DFT results

Compound; Space group; Case; Functional; Result
scandium indium gallium oxide ScInGa₂O₆; P-3m1, trigonal; +4.5% [0001]/[1-100] shear strain; SevenNet-0 (machine-learned potential); "energy relative to the unstrained structure 6.419 meV per atom; shearing stress 3.929 GPa"
Sn2Ge2STe3; Cm; +2% biaxial strain in the (010) plane; PBE; "energy relative to the unstrained structure 4.164 meV per atom; half-trace of the in-plane stress tensor (compression negative) 1.171 GPa"
BiCuSeO; P4/nmm; -0.8% uniaxial strain along [100]; PBE; energy relative to the unstrained structure 0.504 meV per atom
S3 Sb2; -; ultrathin sheet, biaxially strained in plane by -0.5%; SCAN; "energy relative to the unstrained structure 0.861 meV per atom; average in-plane stress σ2D (+ tensile, − compressive) -0.548 N/m"